In6Bi3Pt in Cm; PET-OMat-S (machine-learned potential) (remark: doubtful: it relaxed to a cell whose proportions differ from the given one's by over 8%); ΔHf: -0.08 eV atom⁻¹
WAl in P4/nmm, No. 129, in the unit cell of WSi; sX-LDA; density of electronic states g(E) within roughly 0.2 eV on either side of the Fermi level: 0.364 states/eV per atom; avg. Fermi velocity vF: 5.939 10⁵ m/s
Ba3GeO5 in P-43m, No. 215; BLYP (remark: without LO-TO splitting); maximum zone-center phonon frequency (no LO-TO splitting): 677 cm⁻¹
Cs2LiAg3F6 in C2, No. 5, in the unit cell of Cs2Na3LiF6; HISS; calculated minimum vertical band gap: 4.299 eV